{"compound": "Na3AsSe3", "space_group": "P213", "method": "DFT (PBE)", "theoretical Eg (direct) [eV]": 2.054}
{"compound": "willemite-II trisilicon tetranitride", "space_group": "I-43d, No. 220", "system": "-0.5% (111) biaxial strain", "method": "DFT (PBE)", "strain energy [meV atom⁻¹]": 0.975, "mean in-plane normal stress in the tension-positive convention [GPa]": -3.028}